* PhSH adsorbed on bare Ru(0001), 0.99 intact molecules per nm²: rev-vdW-DF2 (remark: at best metastable, as a reacted form is lower in r2SCAN+rVV10) shortest bond from adsorbate S to surface Ru 2.37 Å
* thiophene adsorbed on bare RuO2(110), coverage 0.85 per nm², intact: r²SCAN+rVV10 (remark: the slab's magnetism is unchecked; the slab's magnetism is probably much exaggerated) shortest bond from adsorbate S to surface Ru 2.46 Å, shortest bond from adsorbate C to surface Ru 2.28 Å, shortest bond from adsorbate C to surface O 1.37 Å, largest change in C-C bond length on adsorption 0.242 Å, largest change in S-C bond length on adsorption 0.229 Å, largest change in C-H bond length on adsorption 0.017 Å